With PET-MAD-S 1.6 (machine-learned potential), we obtain for Hg6Zn3Cd3Se4Te8 (space group C2) an average volume per atom of 31.4 A^3/atom.
With PBEsol, we obtain for AgAlTe2 (silver aluminum telluride) (space group P21/c) a conduction-band effective mass of 0.11 m_0.